Computed values

PBEsol run on CrRh3 (311) surface [Pm-3m], 5.6 Å film finished: work function Φ = 4.55 eV
r2SCAN run on θ-TaN, As substituting for Ta (AsTa), 1 in 18 finished: DOS near EF (about ±0.4 eV) = 0.095 states/eV per atom
GFN1-xTB (tight binding) run on Ge2Si [Pmm2], neutral Si monovacancy (VSi) (site 3 of 4), 48-atom cell finished: theoretical HOMO-LUMO gap = 0.000 eV
LDA run on Ga6Se5S, atomically thin sheet (remark: doubtful) finished: E_vac − E_VBM = 6.07 eV